First-principles data

formula	symmetry	functional	D(EF) [per eV per atom]
NiCo2Ti3	P4/mmm	DFT-r2SCAN	0.93
Sr2Pd3Sn5	Ibam	DFT-r2SCAN	0.34
PbHgNa2	F-43m	DFT-r2SCAN	0.14
Co2FeSe4	Cm	DFT-r2SCAN	0.35
Zn2RhY2	C2/c	DFT-r2SCAN	0.76
Ga2Cu2Hf	I4/mmm	DFT-r2SCAN	0.34
GaAuLa	Pnma	DFT-r2SCAN	0.84
Ga4AuPtSc2	Amm2	DFT-r2SCAN	0.24
Sc2W4Ga3C3	C2/c	DFT-r2SCAN	0.42
Nb6O13	C2/m	DFT-r2SCAN	0.35
Al2Pd6La3	Im-3m	DFT-r2SCAN	0.38
ZrBiSi2O8	I-4m2	DFT-r2SCAN	0.21